First-principles data

crystal	system	theory	remark	result
WSSe/MoSe2 van der Waals bilayer (AbA CbC, upper layer ordered Se-W-S from the interface)	stacking listed bottom to top, anions in uppercase, layers strained to a common in-plane lattice constant	rev-vdW-DF2	not checked against measurements; sensitive to the choice of valence shells	energy difference ΔE with respect to the AbA BaB stacking order 27.53 meV per unit cell; vdW gap d_vdW (atomic plane to atomic plane) 3.313 Å
bilayer of WSSe (S-W-Se from the bottom) on MoSSe (Se-Mo-S from the bottom) in AbA CbC stacking	stacking listed bottom to top, anions in uppercase, layers strained to a common in-plane lattice constant	HSE06-D3(BJ) on r2SCAN+rVV10 geometries	not checked against measurements; sensitive to the layer spacing, which this method didn't relax	energy difference ΔE with respect to the AbA BaB stacking order 9.63 meV per unit cell